DFT results

compound & symmetry & functional & remark & net magnetization [Bohr magnetons per atom] & experimental value \\
\hline
Sr5YO6 & C2/m & r2SCAN & - & 0.00 & - \\
LiMnO$_8$W$_2$ & C2/c & r²SCAN+U & - & 0.33 & - \\
Br$_{16}$Ca$_5$Pb$_2$Sn & Cm & HSEsol & - & 0.00 & - \\
Ag$_7$Se$_2$Te$_2$ & Cm & r2SCAN & - & 0.00 & - \\
NiPdSi$_2$ & Pmc2$_1$ & PBEsol & - & 0.00 & - \\
Pr3Si2S8I & C2/c & r²SCAN+rVV10 & 4f moments left out & 0.00 & - \\
Re2Fe7 & P-3m1 & r2SCAN & - & 2.00 & - \\
O$_{56}$Si$_8$TaV$_{15}$ & R3 & r2SCAN & - & 0.00 & - \\
ordered Ga$_{0.75}$Al$_{0.25}$P & I-42m & HSE06 & - & 0.00 & - \\
CuPt$_2$Sc & P4/mmm & r2SCAN & - & 0.00 & - \\
SrIrAl4Si2 & P4/mmm & r2SCAN & - & 0.00 & - \\
Mg2SiO4 & Pbam & HSE06 & - & 0.00 & - \\
Ti2WSi2 & P4/mbm & PBEsol & - & 0.00 & - \\
NZr$_6$ & P-31m & r2SCAN & - & 0.00 & - \\
As$_2$Be$_2$Sr & I4/mmm & r²SCAN+rVV10 & - & 0.00 & - \\
BeCdSe$_2$ & P-4m2 & r²SCAN+rVV10 & - & 0.00 & - \\
Co$_{15}$Mn$_2$Tm$_2$ & R-3m & r2SCAN & 4f moments left out & 1.65 & - \\
AlCo$_5$ & P-62m & r2SCAN & - & 1.41 & - \\
HoMn2Ge2 & I4/mmm & r2SCAN & 4f moments left out & 0.00 & - \\
NiFe2O4 & P4122 & r²SCAN+U+rVV10 & - & 0.29 & NiFe2O4 (spinel, Fd-3m): saturation moment per atom = 0.329 μB (low temperature) \\
Ta$_{2}$ReSeS$_{5}$ & Cm & r2SCAN & - & 0.00 & - \\
SrSn3 & R-3m & r²SCAN+rVV10 & - & 0.00 & - \\
In$_3$Nd$_2$Rh$_4$ & Cmce & r2SCAN & 4f moments left out & 0.00 & - \\
Ca$_8$In$_{15}$O$_{32}$Y & R-3m & r²SCANh & - & 0.00 & - \\